Calculations on cuprite (Cu2O) with r2SCAN+D3(BJ) yield a computed band gap of 0.80 eV. In the lab, it shows a band gap of 2.2 eV (direct).

Calculations on orthorhombic Pb2CGe in Pmn21, orthorhombic with revTPSS yield a computed band gap of 0.00 eV.

Calculations on cubic ScAg2Mg in Fm-3m, cubic ((110)-plane biaxial strain: -1.2%) with GGA-PBE yield a computed band gap of 0.00 eV.

With HSE, we obtain for orthorhombic SrZrO3 in Imma, orthorhombic a computed band gap of 5.08 eV.

With PBE+D3(BJ), we obtain for orthorhombic AlB3P4 in Imm2, orthorhombic a computed band gap of 0.56 eV.

Calculations on Li2TaNbO6 in R3 (at 5 GPa) with HSE06@PBE yield a computed band gap of 5.94 eV.

With HSE06@PBE, we obtain for a sheet of Ga6Se5S a computed band gap of 2.85 eV.

With HSE03, we obtain for SnSi3Ge4 in I212121 a computed band gap of 0.75 eV.

With HSE, we obtain for a sheet of GeSb2SeTe3 (remark: doubtful: the k-points may have missed a band edge, or a crossing of bands) a computed band gap of 0.47 eV.

Calculations on tetragonal Tl2LiBiCl6 in P4/mmm, tetragonal (in the unit cell of Cs2LiBiCl6) with r²SCAN yield a computed band gap of 2.01 eV.

Calculations on Li2ZnTiH8 in P-1 (at 5 GPa) with GGA-PBEsol yield a computed band gap of 0.26 eV.

Calculations on trigonal In5AlN6 in P31m, trigonal with GGA-PBE yield a computed band gap of 0.19 eV.

With GW (G0W0@PBE), we obtain for monoclinic KH2PO3S in Cm, monoclinic a computed band gap of 7.35 eV.

Calculations on tetragonal PtNi2RuAl2 in P4mm, tetragonal with GGA-PBE yield a computed band gap of 0.00 eV.

Calculations on Al4O3 in P21/m with r2SCAN+rVV10 yield a computed band gap of 0.00 eV.

Calculations on trigonal YScInN3 in P3m1, trigonal ((10-10)-plane biaxial strain: -0.8%) with PBE0 yield a computed band gap of 2.94 eV.